First-principles data

TaNb3Se8 (P2/m), under uniaxial strain of +0.75% in the [100] direction
functional: DFT-PBEsol
electronic density of states near the Fermi level (within about 0.4 eV): 0.642 states/eV per atom

W3CrO12 (Cm), at 5 GPa
functional: BLYP
volume per atom: 13.9 Å³/atom